## diffusion of hydrogen atoms along the Σ9 coincidence-site-lattice symmetric tilt boundary (221)[1-10] in fcc rhodium
r2SCAN results
remark: this method missed its lab check
energy of the segregated solute minus that at its most stable site in bulk Rh: -0.34 eV